Q: What does r2SCAN give for an In atom (bonded to 5 O; 3.84 Å from the defect) at an O vacancy holding two H (charge +2; as one H on metal and a hydroxyl; the missing O was bonded to 2 In and 1 Ga; nearest metals Ga at 1.8 Å, In at 2.0 Å, In at 2.3 Å, In at 3.2 Å and In at 3.5 Å) in amorphous oxide with a metal composition of In:Ga:Zn = 10:1:1 (remark: such values missed their lab check, which had only other elements; a learned potential made the glass)?
A: The nuclear quadrupole interaction constant C_Q(¹¹⁵In) is 225 MHz and the quadrupolar asymmetry parameter ηQ is 0.54.

Task: estimate the r2SCAN result for an O atom (bonded to 3 In and 1 Ga; 3.61 Å from the defect) at interstitial H (charge +1; as a hydroxyl; nearest metals Ga at 2.4 Å, In at 2.6 Å, Ga at 2.7 Å, Ga at 3.1 Å and Ga at 3.2 Å) in amorphous oxide with a metal composition of In:Ga:Zn = 3:2:1 (remark: not checked against measurements; a learned potential made the glass; includes a lasting rearrangement of the glass; without the cell's charged background, about 0.2 eV higher per unit of positive charge; with the core hole its sign may differ).
Answer: initial-state oxygen 1s core-electron binding energy minus its mean value in the film without defects 0.07 eV and change in the atom's initial-state O 1s binding energy on introducing the defect 0.03 eV